Calculated properties

| Crystal | Symmetry | System | Functional | Remark | Integrated spin density summed over all Bi sites [electrons] | Integrated spin density summed over all O sites [electrons] | Integrated spin density summed over all Y sites [electrons] |
|---|---|---|---|---|---|---|---|
| cubic Y2O3 | Ia-3 | Bi on Y's site, charge -3, spin 1/2, on the Y site with 6 O at a mean 2.28 Å, about C1 symmetry | PBEsol on HSE06 geometries | this charge is never the stable one | 0.44 | 0.41 | 0.15 |